Q: What does GFN1-xTB (tight binding) give for AlGa₂In₂P₅ [R3m] (under 1.5 GPa)?
A: The mean atomic volume is 23 Å³ per atom.

Task: estimate the PET-MAD-S 1.6 (machine-learned potential) result for Pb₂KPI₂ [P6̄m2] (under 2 GPa).
Answer: mean atomic volume 33 Å³ per atom

Q: What does DFT-LDA give for ZnCdS₂ [P3m1] ((0001) in-plane biaxial strain of +1%)?
A: The mean atomic volume is 21 Å³ per atom.

Task: estimate the GFN1-xTB (tight binding) result for Mo₂W₂S₅Se₃ [Pm].
Answer: computed smallest direct gap 1.486 eV

Q: What does DFT-LDA give for In₈P₃As₂Sb₃ [Pm] ((100) in-plane biaxial strain of +3%) (remark: doubtful: the gap is so narrow that the bands may be crossed or inverted)?
A: The computed smallest direct gap is 0.053 eV.

Task: estimate the GGA-PBE result for Pb₄SnGe₅ [I4̄m2].
Answer: ΔH_f 0.2 eV per atom

Task: estimate the GGA-PBE result for Sc2Ru3Ni3C2 [P-4m2] (-1% biaxial strain in the (001) plane).
Answer: a 3.933 Å, lattice parameter c 8.053 Å, theoretical density 7.910 g/cm3, avg. NN distance r_NN 2.130 Å, minimum distance from Ru to its nearest neighbors 1.968 Å and longest Ru bond length in the first coordination shell 2.106 Å

Task: estimate the PBE+D3(BJ) result for WReSe4 [P-6m2] (at 0.5 GPa).
Answer: mean atomic volume 19 Å³ per atom

Q: What does PBE+U give for VBaP₂O₈ [C2/c]?
A: The a is 17.16 Å, the lattice constant b is 5.245 Å, the lattice parameter c is 8.294 Å and the cell angle beta (conventional cell) is 114.4 degrees.

Q: What does SevenNet-l3i5 (machine-learned potential) give for Mo₃Ti₂NbN₆ [P3m1]?
A: The ΔH_f is -0.8 eV per atom.

Q: What does r²SCAN give for Fe₂LiNaF₆ [Amm2] (spins antiparallel between neighbouring (100) planes)?
A: The magnetic moment per atom is 0.0 μB/atom.

Q: What does GGA-PBEsol give for Hf₂BiKO₆ [Amm2] ((100) in-plane biaxial strain of +1.5%)?
A: The harmonic average of the effective mass of holes over crystal directions is 1.742 m0 and the mean biaxial stress (tension positive) is 3.948 GPa.

Q: What does PBE+D3(BJ) give for MoWS₃Se [P3m1] ((0001) in-plane biaxial strain of +3%)?
A: The mean atomic volume is 19 Å³ per atom.

Task: estimate the GGA-PBE result for MnZnOS [P3m1] (-2.25% uniaxial strain along [0001]).
Answer: a 3.672 Å, lattice parameter c 5.687 Å, theoretical density 4.211 g/cm3, avg. NN distance r_NN 2.108 Å, minimum distance from Mn to its nearest neighbors 2.156 Å and longest Mn bond length in the first coordination shell 2.156 Å

Q: What does GGA-PBE give for KTaO3 [Pm-3m] (-2% biaxial strain in the (001) plane)?
A: The theoretical density is 7.035 g/cm3, the avg. NN distance r_NN is 2.149 Å, the minimum distance from Ta to its nearest neighbors is 1.974 Å, the longest Ta bond length in the first coordination shell is 2.030 Å and the strain perpendicular to the (001) plane is 0.762 %.
When unstrained KTaO3 (cubic perovskite, Pm-3m) is measured, the density is 7.022 g/cm³ (calculated from crystal structure).

Q: What does LAK give for Zr₃HfO₈ [Pmmm] (remark: doubtful)?
A: The electron effective mass m* is 0.84 m0.